{"compound": "polycrystalline C54 TiSi2 interconnect line with a 2 nm nonconducting liner", "system": "aspect ratio of 2, T = 295 K, totally diffuse walls, grain length matching line width", "method": "LAK + a Boltzmann-Landauer line model", "remark": "not checked against measurements; some of the line model's inputs missed their lab checks", "interconnect line resistance per unit length, trench width 10 nm [Ω/μm]": 5330, "interconnect line resistance per unit length, trench width 15 nm [Ω/μm]": 1180, "interconnect line resistance per unit length, trench width 20 nm [Ω/μm]": 465, "interconnect line resistance per unit length, trench width 50 nm [Ω/μm]": 36.6}
{"compound": "a-InGaZnO4 model prepared by cooling at 270 K/ps", "system": "O atom (bonded to 2 Ga and 1 Zn at 1.81 to 1.94 Å), undefected host, quenched structure no. 6", "method": "r2SCAN", "remark": "such values missed their lab check; a learned potential made the glass", "C_Q(¹⁷O) [MHz]": 4.17, "asymmetry η_Q of the quadrupole coupling tensor": 0.56}
{"compound": "Mo(NMe2)4 adsorbed on Si(100)-(2×1), with one OH and one H on each dimer, and every OH on the same side of the row", "system": "coverage 0.85 per nm², intact", "method": "rev-vdW-DF2//r2SCAN+rVV10", "remark": "not checked against measurements; the gap nearly closes, so it's sensitive to the cell and method", "energy of adsorption, negative when adsorption is favorable [eV]": -0.84}
{"compound": "SiH2I2* → SiH2I* + I* on Si-terminated TiSi(210) (b < c < a)", "method": "harmonic transition-state theory on RPBE//rev-vdW-DF2", "remark": "it probably has a faster way to split; no saddle, as the path falls straight to the products", "log10(k_1/s⁻¹), forward step, T = 200 °C": 12.3, "log10(k_1/s⁻¹), forward step, T = 300 °C": 12.4, "log10(k_1/s⁻¹), forward step, T = 400 °C": 12.5, "log10 of the backward rate constant in site⁻¹ s⁻¹ at 300 °C and unit coverages": 9.6, "reactive sticking coefficient at 300 °C (log10)": 0.0}
{"compound": "2×1-reconstructed Si0.5Ge0.5(100) surface, one Cl per dimer atom", "system": "etch step (*Si)SiCl3 → *SiCl + SiCl2(g) (SiCl2 leaving; once the site has reacted with 2 Cl2), A = 1.22 nm² per surface cell", "method": "ωB97M-V//r2SCAN+rVV10", "remark": "r2SCAN+rVV10 missed its lab check on barriers; includes the strain of a crowded layer; one random arrangement of the alloy", "E_act [eV]": 0.90, "reverse barrier from the adsorbed products [eV]": 0.42}
{"compound": "the reaction MoOCl* → MoCl* + O* on Mo(321)", "method": "rev-vdW-DF2", "remark": "this method puts whole depositions too far uphill", "reaction energy with each species adsorbed separately [eV]": -0.17}
{"compound": "amorphous SiO2 with 4.1 OH per nm²", "system": "tricarbonyl(trimethylenemethane)ruthenium adsorbed on a full inhibitor layer of butylphosphonic acid (bound by BuPO3H2 + OH* → PC4H10O3* + H2O; 3.4 per nm²), 1.45 nm² cell", "method": "optB88-vdW//r2SCAN+rVV10", "remark": "not checked against measurements; one patch of a glass that a learned potential made; the slab has a lower form", "E_ads of the molecule (negative = bound) [eV]": -0.97}
{"compound": "isolated slab with 6 metal-atom layers built from bulk P21/c HfO2 in the (100) orientation", "system": "O → 2 F substitution, 2 per 27 Å² on each side", "method": "r2SCAN+rVV10", "remark": "not checked against measurements; the k-mesh can miss a band edge", "electron affinity E_vac − E_C (bulk E_C, avg. of both faces) [eV]": 3.00}
{"compound": "(2×2)-O/Ru(0001) (0.25 ML, hcp hollow)", "system": "C atom (bonded to 3 H and B; C-B 1.64 Å) of intact adsorbed BMe3, adsorbed at an areal density of 0.99/nm²", "method": "r2SCAN on r2SCAN+rVV10 geometries", "ground-state q_Bader(C) [e]": -0.54, "atoms-in-molecules (AIM) charge on C with the core vacancy present and its charge counted [e]": -1.31, "adsorbate Bader electron gain in the core-hole state (overstates charge transfer)": 0.37}
{"compound": "gas-phase dissociative ionization e⁻ + Ni(CO)3(NMe3) → Ni(CO)3 + NMe3⁺ + 2 e⁻", "method": "B2GP-PLYP-D3(BJ)//ωB97X-D3(BJ)", "remark": "not checked against measurements", "thermodynamic threshold energy at 0 K [eV]": 8.96}
{"compound": "3-cation-layer unsupported (001) slab of anatase TiO2 (space group I41/amd)", "system": "without adsorbed species", "method": "r2SCAN+rVV10", "remark": "not checked against measurements", "mean effective coordination number CN_eff for cation plane 1 from the top surface and its counterpart from the bottom surface": 4.2, "mean effective coordination number CN_eff for cation plane 2 from the top surface and its counterpart from the bottom surface": 6.0}
{"compound": "bare Ge(100), with buckled dimers (p(2×2))", "system": "surface Ge atom (bonded to 2 Ge, and to O of the adsorbate; 0.8 Å below the adsorbate-free surface's top heavy atom) beside reacted N2O (split into N2 (with no bond to the surface) and O (on Ge)), coverage 0.78 per nm²", "method": "r2SCAN ΔSCF on r2SCAN+rVV10 geometries", "remark": "a 3p hole stands in for the 3d one; other products may be lower", "initial-state contribution to the Ge 3d5/2 core-level shift relative to the substrate peak [eV]": 0.69}